* a shorted capacitor of polar (Pca21) HfO2 (001) between Mo(110) electrodes, 8 cation planes thick, bcc Mo strained to fit the film, abrupt single-domain model, polarization counted from cubic fluorite, with 1/2 O added and 1/2 H added for each outermost cation at its top interface: r²SCAN+rVV10 (remark: not checked against measurements) difference between the polarities in the two interfaces' mean electron barrier (polarized up minus down) -0.37 eV, energy difference between the polarities (polarized up minus down) -0.01 J/m², voltage on the top electrode that makes both polarities equally stable (to first order) 0.01 V